Computed values

GGA-PBEsol gives CdSiGeO5 [C2/c] a m_h* (harmonic average over directions) of 2.460 m_0.

r²SCAN+D3(BJ) gives RhAlBr6 [C2] (remark: doubtful) an average electron effective mass of 1.58 m_0.

HSE gives Zr2RuSi2 [Immm] a ΔH_f of -1.03 eV/atom.

r²SCAN+rVV10 predicts that W2O2Cl5F [C2/m] has a ΔH_f of -1.58 eV/atom.